Task: estimate the HSE06//r²SCAN+rVV10 result for the removal of one surface atom as SiI3(g) on initially bare Si(111), with adatoms and rest atoms (2×2), after adsorbing 11.7 I per nm² (1.53 nm² cell) (remark: not checked against measurements; a rebuilt layer, which a real surface needn't reach; an upper bound).
Answer: energy of removal at the most favourable site found, using surface ligands where any are needed 0.21 eV

Q: What does r²SCAN+rVV10 give for the removal of one surface atom as SiBr(g) on 4H-SiC(0001) surface with every top-layer Si capped by one H, after 12.2 H per nm² are exchanged for Br (0.98 nm² cell) (remark: not checked against measurements; a rebuilt layer, which a real surface needn't reach; an upper bound; on the hexagonally stacked one of this polytype's two terraces)?
A: The energy of removal at the most favourable site found, using surface ligands where any are needed is 6.07 eV.

Task: estimate the HSE06//r²SCAN+rVV10 result for the removal of one surface atom as NH3(g) on GaN(0001), with NH2 on three in four of the top Ga atoms and NH3 on the rest, after adsorbing 3.8 HCl per nm² (1.05 nm² cell) (remark: not checked against measurements; a rebuilt layer, which a real surface needn't reach; an upper bound; the polar slab has an unscreened field).
Answer: energy of removal at the most favourable site found, using surface ligands where any are needed 0.50 eV

Task: estimate the HSE06//r²SCAN+rVV10 result for the removal of one surface atom as WO2F2(g) on initially bare monoclinic WO3(001), after adsorbing 5.5 HF per nm² (1.08 nm² cell) (remark: not checked against measurements; an upper bound).
Answer: energy of removal at the most favourable site found, using surface ligands where any are needed 3.13 eV

Q: What does rev-vdW-DF2//r²SCAN+rVV10 give for the removal of one surface atom as GaH3(g) on GaAs (110) surface, bare before adsorption, with 17.7 × 10¹⁴ H atoms/cm² adsorbed (1.35 nm² cell) (remark: not checked against measurements; a rebuilt layer, which a real surface needn't reach; an upper bound)?
A: The energy of removal at the most favourable site found, using surface ligands where any are needed is 2.32 eV.

Q: What does rev-vdW-DF2//r²SCAN+rVV10 give for the removal of one surface atom as Au(g) on initially clean Au(111) after adsorption of 3.4 O atoms per nm² (0.87 nm² cell) (remark: not checked against measurements; a rebuilt layer, which a real surface needn't reach; an upper bound)?
A: The energy of removal at the most favourable site found, using surface ligands where any are needed is 3.54 eV.

Task: estimate the rev-vdW-DF2//r²SCAN+rVV10 result for the removal of one surface atom as H2O(g) on α-quartz SiO2(10-10) with 7.6 vicinal silanols per nm², after adsorbing 1.5 HCl per nm² (1.31 nm² cell) (remark: not checked against measurements; an upper bound).
Answer: energy of removal at the most favourable site found, using surface ligands where any are needed 1.01 eV

Q: What does r²SCAN+rVV10 give for the removal of one surface atom as H2O(g) on SrO-terminated (001) surface of tetragonal SrTiO3, bare before adsorbing 2.5 HF per nm² (1.21 nm² cell) (remark: not checked against measurements; an upper bound)?
A: The energy of removal at the most favourable site found, using surface ligands where any are needed is 1.85 eV.

Q: What does r²SCAN+rVV10 give for the removal of one surface atom as W(g) on W(110), with half a layer of O in threefold hollows (2×1) (1.13 nm² cell) (remark: not checked against measurements; an upper bound)?
A: The energy of removal at the most favourable site found, using surface ligands where any are needed is 9.83 eV.

Task: estimate the HSE06//r²SCAN+rVV10 result for the removal of one surface atom as CF2(g) on diamond(100)-(2×1), with one H on each dimer atom, after replacing 11.9 H per nm² by F (1.01 nm² cell) (remark: not checked against measurements; an upper bound).
Answer: energy of removal at the most favourable site found, using surface ligands where any are needed 7.96 eV

Task: estimate the HSE06//r²SCAN+rVV10 result for the removal of one surface atom as GeCl(g) on Ge(100)-(2×1) whose dimer atoms each bear one Cl, after 0.8 O per nm² have adsorbed (1.28 nm² cell) (remark: not checked against measurements; a rebuilt layer, which a real surface needn't reach; an upper bound).
Answer: energy of removal at the most favourable site found, using surface ligands where any are needed 4.02 eV